crystal & case & method & remark & energy of reactive adsorption from the gas phase, negative for exothermic adsorption [eV] \\
\hline
NH2 on CH3-terminated Si(111), all top-layer Si dangling bonds capped by CH3 & coverage 0.87 per nm², reacted: its N on 2 Si, inserted into a surface bond, and in the surface 1 Si-Si bond opened & RPBE-D3//r²SCAN+rVV10 & not checked against measurements; electrons probably enter the slab's conduction band, so it's sensitive to the cell and method; other products may be lower & -0.43 \\
Zn(C2H5)2/W(110) (clean surface) & coverage 0.88 per nm², reacted: split into ZnC2H5 (on W) and C2H5 (on W), 1 Zn-C bond opened & r²SCAN+rVV10 & this method missed its lab check; other products may be lower & -3.15 \\
GaMe3 adsorbed on bare Ge(100), with buckled dimers (p(2×2)) & coverage 0.78 per nm², reacted: split into GaC2H6 (on Ge) and CH3 (on Ge), 1 Ga-C bond opened & HSE06-D3//r²SCAN+rVV10 & the same calculation in r2SCAN+rVV10 missed its lab check; other products may be lower & -2.23 \\
Si2H6 adsorbed on bare monoclinic HfO2(-111) & coverage 0.76 per nm², reacted: split into SiH3 (on O) and SiH3 (on Hf), 1 Si-Si bond opened & HSE06-D3//r²SCAN+rVV10 & not checked against measurements; other products may be lower & -1.65 \\
atomic F adsorbed on θ-TaN(0001), with a full layer of NH in the places of the next N & coverage 1.12 per nm², reacted: HF (with H from the surface, unbound) & r²SCAN+rVV10 & not checked against measurements; an idealized termination; other products may be lower & -3.56 \\
amorphous Al2O3 with 7.2 F per nm², with adsorbed CF2 & coverage 0.90 per nm², reacted: split into CF (on Al and O) and F (on Al), 1 C-F bond opened & r²SCAN+rVV10 & not checked against measurements; one small patch, and a learned potential made the glass; the surface is metastable, as it has a lower form; other products may be lower & -3.10 \\
HBr adsorbed on hydroxylated β-Ga2O3(010) with 5.8 terminal OH and 5.8 bridging OH per nm² & coverage 0.73 per nm², reacted: split into Br (on Ga) and H (on O), 1 Br-H bond opened & rev-vdW-DF2//r²SCAN+rVV10 & not checked against measurements; other products may be lower & -1.34 \\
2,2,6,6-tetramethyl-3,5-heptanedione (enol) adsorbed on Mo(110), with half a layer of O in threefold hollows (2×1) & coverage 0.55 per nm², reacted: split into C11H19O2 (on Mo) and H (on O), 1 O-H bond opened & vdW-DF2 & not checked against measurements; other products may be lower & -1.39 \\
atomic F adsorbed on amorphous SiO2 with 4.1 Si-CH3 per nm² & coverage 0.69 per nm², reacted: on 1 Si, CH3 came loose from the slab, and in the surface 1 Si-C bond opened & r²SCAN+rVV10 & not checked against measurements; one small patch, and a learned potential made the glass; other products may be lower & -3.26 \\
SiH4 adsorbed on the bare (0001) facet of Co & coverage 1.19 per nm², reacted: split into SiH3 (on Co) and H (on Co), 1 Si-H bond opened & vdW-DF2 & the same calculation in r2SCAN+rVV10 missed its lab check & -0.70 \\
AlMe2(OiPr) adsorbed on Si0.5Ge0.5(100)-(2×1), with one H on each dimer atom & coverage 0.82 per nm², reacted: its O on 1 Si, its Al on 1 Ge, inserted into a surface bond, and in the surface 1 Ge-Si bond opened & rev-vdW-DF2//r²SCAN+rVV10 & not checked against measurements; one random arrangement of the alloy; counts from the monomer, though the vapour can be largely dimers; other products may be lower & -1.07 \\
HBr adsorbed on the bare (111) facet of Pd & coverage 0.95 per nm², reacted: split into Br (on Pd) and H (on Pd), 1 Br-H bond opened & vdW-DF2 & the same calculation in r2SCAN+rVV10 missed its lab check & -1.47 \\
HF + bare wurtzite ZnO(10-10) system & coverage 0.75 per nm², reacted: split into F (on Zn) and H (on O), 1 F-H bond opened & RPBE-D3//r²SCAN+rVV10 & not checked against measurements & -1.37 \\
MeCHO adsorbed on bare Ru(0001) & coverage 0.99 per nm², reacted: split into C2H3O (on Ru) and H (on Ru), 1 C-H bond opened & vdW-DF2 & the same calculation in r2SCAN+rVV10 missed its lab check; other products may be lower & -0.91 \\
GaMe3 adsorbed on fluorinated rutile TiO2(110), with 5.2 terminal F and 5.2 bridging F per nm² & coverage 0.87 per nm², reacted: split into GaCH3 (on F and O) and C2H6 (unbound), 2 Ga-C bonds opened and 1 C-C bond formed & r²SCAN+rVV10 & not checked against measurements; depends on the slab's thickness; the surface is metastable, as it has a lower form; other products may be lower & -3.07 \\
BuNH2 adsorbed on TiN(111), with a full layer of O in the places of the next N, and H on one O in three & coverage 1.08 per nm², reacted: C4H12N (with H from the surface, unbound) & vdW-DF2 & not checked against measurements; an idealized termination; other products may be lower & -0.97 \\